{"formula": "aqueous conversion of [Zr(C6H4NO2)(OH)(H2O)5]²⁺ (dodecahedral, singlet, ligand bound by 1 carboxyl O and 1 ring N) to [Zr(C6H4NO2)(OH)(H2O)4]²⁺ (pentagonal bipyramidal, singlet, ligand bound by 1 carboxyl O and 1 ring N)", "case": "balanced by liquid water; ligand, in any protonation state: picolinate", "xc": "r2SCAN-D4/SMD//B3LYP-D4 with no outer waters", "remark": "not checked against measurements", "standard ΔG at 25 °C [kJ mol⁻¹]": -8.1}
{"formula": "aqueous conversion of [Mn(C2O4)2(H2O)2]²⁻ (distorted octahedral, sextet, ligand bound by 4 carboxyl O) to [Mn(C2O4)2(H2O)]²⁻ (trigonal bipyramidal, sextet, ligand bound by 4 carboxyl O)", "case": "balanced by liquid water; ligand, in any protonation state: oxalate", "xc": "PBE0-D3(BJ)/SMD//B3LYP-D4 with no outer waters", "remark": "not checked against measurements", "standard ΔG at 25 °C [kJ mol⁻¹]": -2.4}
{"formula": "aqueous conversion of [Ce(C3H2O4)2(OH)(H2O)2]²⁻ (capped trigonal prismatic, doublet, ligand bound by 4 carboxyl O) to [Ce(C3H2O4)2(OH)(H2O)3]²⁻ (square antiprismatic, doublet, ligand bound by 4 carboxyl O)", "case": "balanced by liquid water; ligand, in any protonation state: malonate", "xc": "ωB97M-V/SMD//B3LYP-D4 with 12 explicit outer waters and a learned potential's vibrations", "remark": "not checked against measurements; unsure by about 10 kJ/mol", "standard ΔG at 25 °C [kJ mol⁻¹]": 5.0}
{"formula": "aqueous conversion of [B(H2PO4)2(OH)(H2O)] (tetrahedral, singlet, ligand bound by 2 phosphoryl O, protonated at phosphoryl O ×4) to [B(H2PO4)2(OH)] (trigonal planar, singlet, ligand bound by 2 phosphoryl O, protonated at phosphoryl O ×4)", "case": "balanced by liquid water; ligand, in any protonation state: phosphate", "xc": "r2SCAN-D4/SMD//B3LYP-D4 with no outer waters", "remark": "not checked against measurements", "standard ΔG at 25 °C [kJ mol⁻¹]": 9.2}
{"formula": "the aqueous conversion of [Ru(H2PO4)(OH)3(H2O)2] (octahedral, triplet, ligand bound by 1 phosphoryl O, protonated at phosphoryl O ×2) to [Ru(H2PO4)(OH)3(H2O)2] (octahedral, singlet, ligand bound by 1 phosphoryl O, protonated at phosphoryl O ×2)", "case": "ligand, in any protonation state: phosphate", "xc": "r2SCAN-D4/SMD//B3LYP-D4 with no outer waters", "remark": "not checked against measurements", "standard ΔG at 25 °C [kJ mol⁻¹]": 40.6}